Calculations on ZnHfO3 (space group R3c) with SCAN yield an electron effective mass of 0.40 electron masses.
With MACE-MPA-0 (machine-learned potential), we obtain for Sr2HfZrO6 (space group Amm2) a formation energy of -3.44 eV per atom.